Crystal	Symmetry	Theory	Formation enthalpy [eV/atom]
Cm₂Fe₃Ge	R3̄m, no. 166	r2SCAN	-0.16
CaLaSe₂	R3̄m, no. 166	r2SCAN	-2.24
Al₄GeAs₂Se	P4̄2m, no. 111	r2SCAN	-0.52
MnIr₂Se₄	Fd3̄m, no. 227	r2SCAN	-0.51